AlB2-type MoB2 by vdW-DF-cx → formation enthalpy -0.3 eV per atom [experiment: formation enthalpy -96.2 kJ/mol (hexagonal, 298 K)]
PdNi3GeSi3 [Pm] by LDA (remark: doubtful: it includes the strain energy of another functional's geometry) → formation enthalpy -0.5 eV per atom